Calculated properties

| Crystal | Symmetry | Case | Theory | Remark | Result |
|---|---|---|---|---|---|
| In5GaN3As3 | No. 156 | - | SCAN | - | average DOS within approximately ±0.4 eV of the Fermi level 0.286 states/eV per atom |
| CdZn3O4 | P-4m2 | -0.75% biaxial strain in the (001) plane | WC | - | strain energy Es 0.376 meV atom⁻¹; ⟨σ∥⟩ (tension positive) -0.634 GPa |
| Co6PtNi | C2/m | - | r2SCAN | doubtful: it includes the strain energy of another functional's geometry | formation energy from the elements -0.04 eV atom⁻¹ |
| Pb2Sn3HgTe6 | No. 12 | - | PET-MAD-S 1.6 (machine-learned potential) | - | frequency of the lowest Γ-point optical mode (negative values denote imaginary frequencies) 22.69 cm⁻¹ |
| YCuS2 | C2/m | - | HSE06 | - | formation energy from the elements -1.62 eV atom⁻¹ |
| hexagonal SrNiO3 | - | +0.8% (11-20) biaxial strain | PET-MAD-S 1.6 (machine-learned potential) | - | mean atomic volume 12.1 Å³/atom |
| Ag2Al2S2TeSe | No. 1 | P1-type order, 58% pairs of dissimilar atoms | r2SCAN | - | mean atomic volume 24.2 Å³/atom |
| Co3Ga | No. 225 | - | r2SCAN+SOC | - | magnetic moment 1.24 μB per atom |